Calculated properties

Q: What does r2SCAN meta-GGA give for hexagonal CrNbGe (P$\bar{6}$2m)?
A: The D$_{calc}$ is 7.75 g cm⁻³, the energy relative to the most stable decomposition products is 13 meV/atom, the E$_{coh}$ per atom is 4.90 eV/atom and the DOS(E$_{F}$) is 0.76 per eV per atom.

Q: What does r2SCAN meta-GGA give for orthorhombic Sr$_{2}$Ge$_{2}$Si (Fmmm)?
A: The D$_{calc}$ is 4.21 g cm⁻³, the E$_{coh}$ per atom is 3.74 eV/atom and the DOS(E$_{F}$) is 0.415 per eV per atom.

Q: What does r2SCAN+rVV10 give for YInHfTe5 (P-3)?
A: The D$_{calc}$ is 6.08 g cm⁻³, the energy relative to the most stable decomposition products is 53 meV/atom, the E$_{coh}$ per atom is 4.25 eV/atom and the DOS(E$_{F}$) is 0.18 per eV per atom.

Q: What does r2SCAN+rVV10 give for CdTe (P-3m1)?
A: The D$_{calc}$ is 5.91 g cm⁻³, the energy relative to the most stable decomposition products is 91 meV/atom and the E$_{coh}$ per atom is 2.33 eV/atom.
As measured, CdTe (F-43m) has a density of 5.849 g/cm³ and a cohesive energy of 2.06 eV per atom (heats of formation).

Q: What does r2SCAN+rVV10 give for monoclinic Ga$_{2}$FeTe$_{5}$ (P2$_{1}$/c)?
A: The D$_{calc}$ is 5.78 g cm⁻³, the energy relative to the most stable decomposition products is 47 meV/atom, the E$_{coh}$ per atom is 3.17 eV/atom and the DOS(E$_{F}$) is 0.16 per eV per atom.

Task: estimate the r2SCAN meta-GGA result for monoclinic Fe$_{2}$Mg$_{2}$Se$_{5}$ (C2/m).
Answer: D$_{calc}$ 4.77 g cm⁻³, energy relative to the most stable decomposition products 82 meV/atom and E$_{coh}$ per atom 3.61 eV/atom

Q: What does r2SCAN meta-GGA give for tetragonal Al$_{4}$Co$_{5}$ (I4/mmm)?
A: The D$_{calc}$ is 6.50 g cm⁻³, the energy relative to the most stable decomposition products is 35 meV/atom, the E$_{coh}$ per atom is 4.67 eV/atom and the DOS(E$_{F}$) is 0.41 per eV per atom.

Task: estimate the r2SCAN+U result for monoclinic WMn$_{2}$O$_{5}$ (Cc).
Answer: D$_{calc}$ 6.47 g cm⁻³ and energy relative to the most stable decomposition products 46 meV/atom

Q: What does r2SCAN meta-GGA give for LuRu2Si2 (I4/mmm)?
A: The D$_{calc}$ is 8.93 g cm⁻³, the energy relative to the most stable decomposition products is -110 meV/atom, the E$_{coh}$ per atom is 6.18 eV/atom and the DOS(E$_{F}$) is 0.43 per eV per atom.

Task: estimate the r2SCAN+U result for AlCoCa2O5 (P21/c).
Answer: D$_{calc}$ 3.86 g cm⁻³ and energy relative to the most stable decomposition products 37 meV/atom

Q: What does r2SCAN meta-GGA give for orthorhombic Ni$_{5}$Sr (Pnma)?
A: The D$_{calc}$ is 7.02 g cm⁻³, the energy relative to the most stable decomposition products is 51 meV/atom, the E$_{coh}$ per atom is 4.15 eV/atom and the DOS(E$_{F}$) is 0.93 per eV per atom.

Q: What does DFT (PBEsol) give for rhombohedral Tc$_{5}$Ba$_{6}$O$_{18}$ (R$\bar{3}$m)?
A: The D$_{calc}$ is 7.02 g cm⁻³, the energy relative to the most stable decomposition products is -1 meV/atom and the DOS(E$_{F}$) is 0.37 per eV per atom.